Calculated properties

LC-ωPBE-D3(BJ)/SMD//B3LYP-D4 run on the aqueous cleavage of the Si-O bond of Si(OH)F2-OSiH3 (a cluster model of SiO2) by HF2⁻, 4 further explicit waters, etchant at 1 mol/L, associative path (remark: this method missed its lab check; the change with temperature is unreliable) finished: decadic logarithm of the Eyring–Polanyi rate per bond in s⁻¹ at 80 °C with etchant at 1 mol dm⁻³ = 6.8
DFT (r2SCAN) run on SiGe (F-43m) with 6.25% of the Si atoms replaced by Bi (1.5×10²¹ cm⁻³), ordered alloy, neutral dopants in a periodic supercell, undoped r2SCAN lattice parameters, without SOC (remark: the same calculation in HSE06 missed its lab check; the sampled k-points may miss some valleys) finished: optical effective mass of the undoped host with the same number of electrons added in a jellium background = 0.392 m_e, Drude plasma frequency of the pristine host with the same electron concentration and a uniform compensating background = 2.27 eV
RPBE//rev-vdW-DF2 run on surface reaction cyclo[C(CH2CH3)CH2CH2CH2CH](ads) → cyclo[C(CH2CH3)CH2CH2CHCH](ads) + H(ads) on NiSi(111) with mixed Ni/Si termination finished: energy barrier for the surface reaction from the adsorbed initial state = 1.27 eV, transition-state energy relative to the gas-phase reactant = 1.05 eV
HSE06 ΔSCF run on SiO2 on relaxed Si0.25Ge0.75(001), Ge atom (bonded to 1 Si at 2.40 Å and 3 Ge at 2.44 to 2.45 Å; 9.0 Å into the Si0.25Ge0.75 from the interface) in a stack (remark: atoms' shifts narrowly missed their lab check; one small model of the interface; the alloy is an ordered stand-in) finished: ΔBE(Ge 2p) vs. the Si0.25Ge0.75 interior mean = -0.01 eV
RPBE//rev-vdW-DF2 run on the reaction cyclo[C(CH3)(SiI)CHCHCHCH]* → (MeCp)* + SiI* on Si-terminated PtSi(011) (axes b < a < c) (remark: not checked against measurements) finished: surface reaction energy ΔE, each adsorbate in its own cell = -0.32 eV
rev-vdW-DF2 run on the reaction CHCHCHC(CH)CHC* → CCHCHC(CH)CHC* + H* on Ru(0001) finished: C–H distance in the transition state, breaking bond = 1.60 Å, ν_imag of the transition state (magnitude, slab frozen) = 789 cm⁻¹, q_Bader(ads) at the TS = -1.47 e, zero-point energy correction to the forward activation energy = -0.11 eV
DFT (LDA) run on antipolar orthorhombic ZrO2 (space group Pbca) with substitutional silicon at 3.12% of cation sites and charge-uncompensated vacancies at 3.12% of O sites, zero external stress, random alloy modelled by one Zr31SiO62 SQS (remark: not checked against measurements) finished: smallest pseudocubic lattice constant = 4.971 Å, intermediate pseudocubic lattice parameter = 5.038 Å, longest pseudocubic lattice constant = 5.209 Å
r²SCAN + spin-orbit coupling + Boltzmann transport with a constant relaxation time run on TaBe3 (space group R-3m), r2SCAN-optimized geometry (remark: the same calculation in r2SCAN missed its lab check on Hall coefficients for a constant mean free path; the mean Hall coefficient's sign depends on the scattering that is assumed) finished: initial slope dρ_H/dB of the ordinary Hall resistivity for B ∥ a at 295 K (negative if electron-like) = 2.35 ×10⁻¹⁰ m³/C, ordinary Hall resistivity per unit field ρH/B at 295 K for weak B along c (negative for electron-like conduction) = -2.21 ×10⁻¹⁰ m³/C, low-field ordinary Hall constant at 295 K, averaged over field directions (positive if hole-like) = 0.828 ×10⁻¹⁰ m³/C
rev-vdW-DF2//r²SCAN+rVV10 run on α-cristobalite SiO2(101) with 4.9 single silanols per nm², etch step (*O)3Si(SH) + HCl(g) → (*O)2SiCl(SH) + *OH (HCl breaking the Si-O back bond), 1.63 nm² cell (remark: not checked against measurements) finished: binding energy of the reactant to the surface (negative if bound) = -0.36 eV, E_rxn (product minus isolated reactants) = 0.95 eV, ΔE_rxn (separated reactants → product, best site found) = 0.11 eV
r²SCAN+rVV10//rev-vdW-DF2 run on adsorbed (CH3)3CN layer on Mo–N-terminated β-phase Mo2N(001), supercell area of 1.62 nm² (remark: not checked against measurements; a forced packing, past saturation) finished: E_f/adsorbate (mean) at 4.3 per nm², gas references CH4, NH3 and H2 = 2.54 eV
DFT (PBEsol) run on SiC (space group P63mc), 4H polytype, in shear on (0001) along [1-100], other stresses relaxed (remark: not checked against measurements; the crystal gives way abruptly) finished: engineering shear strain γm corresponding to the stress maximum = 28 %
r²SCAN+rVV10 run on amorphous InGaZnO4 with no adsorbates or capping groups, etch step *GaBr + *O + HBr(g) → *GaBr-Br + *O-H (HBr splitting its H-Br bond; once the site has reacted with 1 HBr), at a site with one Ga that starts bonded to O at 1.83, O at 1.86, O at 1.87 and Br at 2.28 Å, 1.16 nm² cell (remark: not checked against measurements; one patch of a glass that a learned potential made) finished: binding energy of the reactant to the surface (negative if bound) = -0.90 eV
transition-state theory on RPBE//r²SCAN+rVV10 run on W(110) with its terrace covered by 8.0 F per nm², etch step *WOF3 + *F → WOF4(g) (the W is an adatom, and takes F from the terrace), 1.13 nm² supercell (remark: not checked against measurements; the products lie above the transition state) finished: log10 of the barrier-crossing rate constant in s⁻¹ at 25 °C = -2.9, log10 of the barrier-crossing rate constant in s⁻¹ at 250 °C = 3.6, log10 of the barrier-crossing rate constant in s⁻¹ at 600 °C = 7.1
HSE06 ΔSCF on r²SCAN geometries run on tetragonal strontium titanium oxide, Mg_Ti defect, charge -2, atom: Ti with 6 O at 1.84 to 2.04 Å, 3.9 Å from the defect (remark: such values missed their lab check, which had only other elements) finished: Ti 2p core-level shift relative to the perfect crystal = -0.23 eV
r²SCAN+rVV10//rev-vdW-DF2 run on surface dissociation step C2H2(ad) → 2 CH(ad) on rhodium(211) (remark: the same calculation in rev-vdW-DF2 missed its lab check; a much lower path may exist; the slab's lower magnetic state isn't used) finished: energy barrier for the surface reaction from the adsorbed initial state = 1.26 eV, transition-state energy relative to the gas-phase reactant = -2.24 eV
PBE0-D3(BJ) run on gaseous SbMe2(SiH3) finished: Sb-C bond length (central atom to ligand) = 2.165 Å, Sb-Si bond length (central atom to ligand) = 2.570 Å, partial charge on the central Sb from IAO population analysis = 0.49 e, q(Sb) of the central atom from Bader analysis = 0.69 e
DD-RSH-CAM run on GaSb (gallium(III) antimonide), C_i defect (remark: an unsure finite-size correction; a lower state may be missing; spin-orbit coupling matters here, and is left out; a charge may not be stable; not converged with the cell's size; this method missed its lab check) finished: donor level (+1/0) above Ev = 0.03 eV, donor level (+1/0) below Ec = 0.98 eV
r²SCAN+rVV10 run on Si(100)-(2×1) with two H atoms per dimer, one at each end, Cl atom (in Cl3In; bonded to In; one of 2 alike) of reacted InCl3 (inserted into a surface Si-Si bond), adsorbate coverage of 0.85 per nm² (remark: other products may be lower) finished: Cl-In bond distance = 2.35 Å, Δz above the uppermost heavy atom of the adsorbate-free surface = 3.7 Å
r²SCAN-D4//ωB97X-D3(BJ) run on gas-phase activation of NH3 by Ir(Me-amd)(CO)2 to give the oxidative addition product IrH(Me-amd)(NH2)(CO)2, Me-amd: N,N'-dimethylacetamidinate (remark: the same calculation in ωB97M-V missed its lab check on activation energies) finished: ΔH‡ (298 K, singlet path, vs. separated reactants) = 127.9 kJ mol⁻¹
r²SCAN+rVV10 run on AlN(10-10), bare before modification, with each of 4.3 N per nm² replaced by 3 Cl, removal of one surface atom as AlCl3(g), 0.93 nm² supercell (remark: not checked against measurements; a rebuilt layer, which a real surface needn't reach; an upper bound) finished: lowest-energy removal cost among the sites examined, any ligands taken off the surface = 1.71 eV
DD-r²SCAN run on monoclinic zirconium oxide (space group P21/c), Cl_O-O_i complex, minimum-energy configuration at every charge state (remark: not checked against measurements) finished: relaxation volume in charge state -1 with the Fermi level at the valence band maximum = 8.7 Å3, relaxation volume of the defect with charge -1, electron chemical potential at the CBM = 8.4 Å3, change in formation energy per unit tensile biaxial strain in the (001) plane for charge state -1 with the Fermi level at the valence band maximum = -114 meV/%, ∂E_form/∂ε for [100] uniaxial loading with free lateral relaxation, tensile strain positive, charge -1, Fermi energy at the VBM = -32 meV/%
ωB97M-V//ωB97X-D3(BJ) run on gaseous RuH(PF3)4, name: hydridotetrakis(trifluorophosphine)ruthenium (remark: not checked against measurements) finished: vertical ionization energy = 8.12 eV, adiabatic IE = 7.23 eV, vertical electron affinity EA_v = 2.41 eV, EA_ad = 3.43 eV, vertical electron detachment energy of the anion = 4.62 eV
scalar-relativistic r²SCAN run on pair of neutral Co and Ba atoms in vacuum, energetically most favorable electronic state identified finished: energy of the HOMO with the atoms 0.3 Å apart = -3.09 eV, energy of the HOMO with the atoms 0.35 Å apart = -5.45 eV, energy of the HOMO with the atoms 0.4 Å apart = -3.95 eV, energy of the HOMO with the atoms 0.45 Å apart = -2.33 eV, energy of the HOMO with the atoms 0.5 Å apart = -3.36 eV, energy of the HOMO with the atoms 0.6 Å apart = -3.16 eV
DFT (r2SCAN) run on interstitial H in amorphous In-Ga-Zn oxide (In:Ga:Zn = 1:3:6), charge -1, with H bonded to Zn at 1.64 Å, Zn at 1.69 Å, and 2.43 Å from the nearest O (remark: a learned potential made the glass; this method's wavenumbers just missed their lab check) finished: largest harmonic wavenumber of the hydrogen vibrations = 1657 cm⁻¹, Bader charge of the hydrogen atom = -0.46 e